Computed values

Task: estimate the HSE12s result for Na at the Au position in A15 Ta3Au (1 out of 8).
Answer: DOS within ~0.4 eV of EF 0.899 states/eV per atom

Task: estimate the PBEsol result for Hf substituting for Al in B2 NiAl (Pm-3m) (3.12% Hf).
Answer: DOS within ~0.4 eV of EF 0.437 states/eV per atom

Task: estimate the HSE06 result for a neutral Nb vacancy (next to 12 Co, 1 Mo and 3 Nb) in Nb3MoCo8 (P3m1) (36 atoms/cell).
Answer: DOS within ~0.4 eV of EF 0.511 states/eV per atom, spin polarisation near the Fermi level -5.50 %, net spin magnetisation per cell 51.89 Bohr magnetons and maximum atom-resolved spin moment 2.180 Bohr magnetons

Task: estimate the r²SCAN-L result for a neutral Zr vacancy in ZrTiSi (P31m) (27 atoms/cell).
Answer: DOS within ~0.4 eV of EF 0.827 states/eV per atom

Q: What does PBEsol give for Al3N2As (I-4m2) (biaxially strained by -0.75% in the ordered crystal's own (001) plane)?
A: The DOS within ~0.4 eV of EF is 0.141 states/eV per atom.

Task: estimate the r²SCAN+SOC result for Zn at the Al position (next to 6 Al, 2 Nb, 2 Ti and 2 W) in TiNbWAl5 (P4/mmm) (1 out of 20).
Answer: DOS within ~0.4 eV of EF 0.472 states/eV per atom

Q: What does PBEsol give for a neutral Cr antisite on the Mg site (next to 1 Cr, 1 Ga and 10 Mg) in Mg14CrGa (P-6m2) (32 atoms/cell)?
A: The DOS within ~0.4 eV of EF is 0.436 states/eV per atom, the spin polarisation near the Fermi level is -9.14 %, the net spin magnetisation per cell is 11.79 Bohr magnetons and the maximum atom-resolved spin moment is 3.892 Bohr magnetons.

Q: What does PBEsol give for Y5Ir2Ga (Fmmm)?
A: The DOS within ~0.4 eV of EF is 0.928 states/eV per atom.

Q: What does HSE06 give for Hf6In5Sb (Cmmm)?
A: The DOS within ~0.4 eV of EF is 0.475 states/eV per atom.

Task: estimate the r²SCAN-L result for a neutral Nb vacancy in ZrNbAl4 (F-43m) (24 atoms/cell).
Answer: DOS within ~0.4 eV of EF 0.526 states/eV per atom

Q: What does r²SCAN+rVV10+SOC give for Hg substituting for Al (5-fold site) in Ti2CoCu3Al2 (Pm) (1 in 8)?
A: The DOS within ~0.4 eV of EF is 0.642 states/eV per atom.

Task: estimate the r²SCAN+rVV10 result for a neutral Ca vacancy in CaCoNiSi2 (I-4m2) (25 atoms/cell).
Answer: DOS within ~0.4 eV of EF 0.600 states/eV per atom